Computed values

Within transition-state theory on r2SCAN+rVV10, the reaction C3H7Cl2Si* + H2 → C3H8Cl2Si + H* at a full inhibitor layer of trichloro(propyl)silane (bound by Si(nPr)Cl3 → SiC3H7Cl2* + Cl*; 1.7 per nm²) on bare (100) face of TiN (surface cell area 1.78 nm², p = 10 Pa) (remark: this method missed its lab check on layers' densities and losses) is found to have a 250 °C desorption rate constant of the gaseous product, as log10(k/s⁻¹) of 4.1 and a log10 of the reaction probability per impingement at T = 250 °C of -16.0. Bis(ethylcyclopentadienyl)ruthenium adsorbed on a full inhibitor layer of trimethoxy(propyl)silane (bound by Si(nPr)(OMe)3 → SiC6H15O3* + ½ H2; 1.4 per nm²) on bare cobalt(0001) (1.47 nm² of surface per supercell) was studied in optB88-vdW//r2SCAN+rVV10 (remark: not checked against measurements; the inhibitors move aside, over an unknown barrier), where its molecular adsorption energy (negative if bound) equals -1.15 eV. The reaction Ru(tmm)(CO)3 → Ru(tmm)(CO)2* + CO* (Ru(tmm)(CO)3 = tricarbonyl(trimethylenemethane)ruthenium) at a full inhibitor layer of diethyl disulfide (bound by Et2S2 → 2 C2H5S*; 2.5 per nm²) on bare ruthenium(0001) (surface cell area 1.57 nm², p = 10 Pa) was studied in transition-state theory on rev-vdW-DF2//r2SCAN+rVV10 (remark: not checked against measurements; from a constrained structure, not a true saddle; the inhibitors move aside, over an unknown barrier; the product can fall back, so it assumes a further step that takes 1 s; the top may be a constrained point on the way into the layer; with estimated vibrations), where its base-10 logarithm of the per-site net rate in s⁻¹ at 150 °C, assuming no competing reactions equals -10.1, its base-10 logarithm of the per-site net rate in s⁻¹ at 250 °C, assuming no competing reactions equals -8.4 and its base-10 logarithm of the per-site net rate in s⁻¹ at 350 °C, assuming no competing reactions equals -8.0. Within transition-state theory on rev-vdW-DF2//r2SCAN+rVV10, the reaction [C6H5N]H* + AlEt3 → [C6H5N]AlEt2* + C2H6 (AlEt3 = triethylaluminium) at a full inhibitor layer of aniline (bound by aniline → C6H6N* + ½ H2; 5.4 per nm²) on bare Cu(111) (1.48 nm² cell, gas at 10 Pa) (remark: not checked against measurements; a lower path may exist; from a constrained structure, not a true saddle; with estimated vibrations) is found to have a log10 of the forward rate constant from the adsorbed state (s⁻¹) at 250 °C of -38.8. Within r2SCAN+rVV10, the reaction MoO2Cl2 → MoO2Cl* + Cl* on aminated monoclinic HfO2(001), with 3.8 bridging NH2 and 3.8 bridging OH per nm² (1.06 nm² cell) (remark: not checked against measurements; the slab has a lower form) is found to have a reaction energy from the separated reactants to the adsorbed products of -1.41 eV. The reaction Si(OH)(OtBu)3 → C12H27O4Si* + H* (by O-H scission, and then H2O leaves to the gas; Si(OH)(OtBu)3 = tris(tert-butoxy)(hydroxy)silane) at a full inhibitor layer of (dimethylamino)trimethylsilane (bound by SiMe3(NMe2) + H* → SiC3H9* + C2H7N; 2.8 per nm²) on amorphous SiO2 with 4.1 OH per nm² (1.45 nm² cell, gas at 10 Pa) was studied in transition-state theory on rev-vdW-DF2//r2SCAN+rVV10 (remark: not checked against measurements; a higher saddle may lie on the way; an unconfirmed saddle; one patch of a glass that a learned potential made; the slab has a lower form; with estimated vibrations), where its log10 of the forward rate constant from the adsorbed state (s⁻¹) at 250 °C equals -17.3. Within transition-state theory on ωB97M-V//r2SCAN+rVV10, the reaction Ru(dmbd)(CO)2* + H2 → RuH(CO)2(dmbd·H)* on hydroxylated monoclinic ZrO2(-111), with 4.5 bridging OH per nm², carrying the product of Ru(dmbd)(CO)3 → Ru(dmbd)(CO)2* + CO (1.33 nm² cell, gas at 10 Pa) (remark: not checked against measurements; an unconfirmed saddle; with estimated vibrations) is found to have a log10 of the forward rate constant from the adsorbed state (s⁻¹) at 250 °C of -1.2. The reaction Cl* + PH2(tBu) → PH(tBu)* + HCl (PH2(tBu) = (tert-butyl)phosphine) on Si0.5Ge0.5(100)-(2×1) with the dangling bond of each dimer atom saturated by one Cl (1.22 nm² of surface per supercell) was studied in optB88-vdW//r2SCAN+rVV10 (remark: not checked against measurements; one random arrangement of the alloy; the gaseous product is hardly bound there), where its reaction energy from the separated reactants to the adsorbed products equals 0.27 eV. Within transition-state theory on rev-vdW-DF2//r2SCAN+rVV10, the reaction MoF6 → MoF5* + F* on bare (110) face of NiAl (surface cell area 0.92 nm², p = 10 Pa) (remark: this method missed its lab check on sticking probabilities; a higher saddle may lie on the way; a lower path may exist; other bonds change too) is found to have a log10(k_−1/s⁻¹) for the reverse step at 250 °C of 8.1 and a log10 of the reaction probability per impingement at T = 250 °C of 0.0. H2O adsorbed on a full inhibitor layer of ethanol (bound by EtOH → C2H5O* + H*; 5.1 per nm²) on clean C54-TiSi2(001) surface (surface cell area 1.57 nm², p = 10 Pa) was studied in transition-state theory on optB88-vdW//r2SCAN+rVV10 (remark: r2SCAN+rVV10 missed its lab check on layers' densities and losses; the reference surface relaxed to a lower form; the slab has a lower form), where its log10(equilibrium coverage) of the molecularly adsorbed species at 250 °C, as a fraction of sites and with reactions neglected equals -7.7. The reaction HfI4 → HfI4* (between the inhibitors) at a full inhibitor layer of pyridine (bound by pyridine → C5H4N* + ½ H2; 4.7 per nm²), less one molecule per cell, on bare tungsten(110) (surface cell area 1.48 nm², p = 10 Pa) was studied in transition-state theory on optB88-vdW//r2SCAN+rVV10 (remark: not checked against measurements; from a constrained structure, not a true saddle; the inhibitors move aside, over an unknown barrier; the top may be a constrained point on the way into the layer; with estimated vibrations), where its log10 of the forward rate constant from the adsorbed state (s⁻¹) at 250 °C equals 9.8. The reaction Ru(dmbd)(CO)3 → Ru(dmbd)(CO)2* + CO (Ru(dmbd)(CO)3 = tricarbonyl(2,3-dimethylbutadiene)ruthenium) on amorphous InGaZnO4 with 6.9 OH per 100 Å² of surface (1.16 nm² of surface per supercell) was studied in r2SCAN+rVV10 (remark: one patch of a glass that a learned potential made; the slab has a lower form), where its dTS(Ru–O) of the bond formed in the reaction equals 2.63 angstrom, its dTS(Ru–C) of the bond cleaved in the reaction equals 2.41 angstrom, its lower bound on the magnitude of the imaginary vibrational frequency at the transition state equals 141 cm⁻¹ and its ZPE correction to ETS (reference: separated reactants) equals -0.02 eV.